Compound; Symmetry; System; Method; Remark; Result
CaCu2P2; P4/nmm; -; SCAN; -; electronic density of states near the Fermi level (within about 0.4 eV) 0.291 states/eV per atom
AlMgNY2; P4/mmm; neutral Y-on-Al antisite (YAl), 30-atom supercell; DFT-HSE06; -; electronic density of states near the Fermi level (within about 0.4 eV) 0.396 states/eV per atom
Ca5Ir3O12; P-62m; -; BLYP; doubtful: the average over energy may be far from the value at the Fermi level itself, and can even change the other way; electronic density of states near the Fermi level (within about 0.4 eV) 0.540 states/eV per atom
Al3Ru2; I4/mmm; substitutional Au on the Ru site (AuRu), 1/18 substitution; DFT-r2SCAN; -; electronic density of states near the Fermi level (within about 0.4 eV) 0.237 states/eV per atom
Al2Lu6N; Fm-3m; -; DFT-HSE06; -; electronic density of states near the Fermi level (within about 0.4 eV) 0.644 states/eV per atom
Ag2Si2Sr; I4/mmm; substitutional Cu on the Ag site (CuAg), 10% Cu doping; DFT-PBEsol; -; electronic density of states near the Fermi level (within about 0.4 eV) 0.305 states/eV per atom
CoFe2Ni2Pd2; Pm; -; DFT-PBEsol; -; "electronic density of states near the Fermi level (within about 0.4 eV) 1.122 states/eV per atom; spin polarisation in the vicinity of the Fermi level -57.98 %; maximum local spin moment 2.768 Bohr magnetons; mixing energy relative to Ni2Fe2Co3 and Ni2Fe2Pd3 in the R3m structure 23.37 meV per atom"
Ba2Si3; Cmcm; -; GAM; -; electronic density of states near the Fermi level (within about 0.4 eV) 0.520 states/eV per atom
PdPt3Si4Zr2; P-4m2; neutral Zr interstitial (Zr_i), 40-atom supercell; DFT-PBEsol; -; electronic density of states near the Fermi level (within about 0.4 eV) 0.441 states/eV per atom
CaMg2Pd9; P4/mmm; neutral Pd vacancy defect (VPd) (site 2 of 4), 24-atom supercell; OFR2; -; electronic density of states near the Fermi level (within about 0.4 eV) 0.771 states/eV per atom
AsGa4In4N7; Pm; substitutional Cd on the Ga site (CdGa) (site 2 of 4), 12.5% Cd doping; DFT-HSE06; -; electronic density of states near the Fermi level (within about 0.4 eV) 0.023 states/eV per atom
HfNTi4; P-1; neutral Hf-on-Ti antisite (HfTi) (14-fold site), 36-atom supercell; DFT-r2SCAN; -; electronic density of states near the Fermi level (within about 0.4 eV) 0.815 states/eV per atom
AlC2Ti3VZn; Cm; -; DFT-HSE06; -; electronic density of states near the Fermi level (within about 0.4 eV) 0.320 states/eV per atom
Ni4Ti3; R-3; substitutional Sc on the Ni site (ScNi) (14-fold site), 1/16 substitution; DFT-PBEsol; -; electronic density of states near the Fermi level (within about 0.4 eV) 1.063 states/eV per atom
Al4InSr2Zn3; P-4m2; neutral Al vacancy defect (VAl) (site 3 of 3), 30-atom supercell; DFT-HSE06; -; electronic density of states near the Fermi level (within about 0.4 eV) 0.321 states/eV per atom
Fe11Si5; Pm-3m; Mn substituting for Fe (next to 3 Fe and 5 Si), 1 in 22; DFT-r2SCAN; -; "electronic density of states near the Fermi level (within about 0.4 eV) 0.678 states/eV per atom; spin polarisation in the vicinity of the Fermi level -5.97 %; total magnetic moment per cell 32.46 Bohr magnetons; maximum local spin moment 2.777 Bohr magnetons"
Sc4RuPd3; P4/mmm; -; DFT-HSE06; -; electronic density of states near the Fermi level (within about 0.4 eV) 0.411 states/eV per atom
GeRhSc; P-62m; -; DFT-HSE06; -; electronic density of states near the Fermi level (within about 0.4 eV) 0.271 states/eV per atom
Fe2TlS2; I4/mmm; Mn substituting for Fe, 1 in 10; DFT-HSE06; -; electronic density of states near the Fermi level (within about 0.4 eV) 0.215 states/eV per atom
O4TaV; P21/c; -; DFT (LDA); -; "electronic density of states near the Fermi level (within about 0.4 eV) 0.400 states/eV per atom; spin polarisation in the vicinity of the Fermi level 80.81 %; maximum local spin moment 1.665 Bohr magnetons"
TaFeAs; Pnma; Mo substituting for Ta, 1 in 8; DFT-PBEsol; -; electronic density of states near the Fermi level (within about 0.4 eV) 0.606 states/eV per atom
AsPd2Se; P21/c; neutral Se interstitial (Se_i), 32-atom supercell; DFT-r2SCAN; -; electronic density of states near the Fermi level (within about 0.4 eV) 0.440 states/eV per atom
AuCu3Pd2; P4/mmm; -; DFT-r2SCAN; -; electronic density of states near the Fermi level (within about 0.4 eV) 0.309 states/eV per atom
Hf14Si9Sr; P1; dopants far apart; DFT-r2SCAN; -; electronic density of states near the Fermi level (within about 0.4 eV) 0.495 states/eV per atom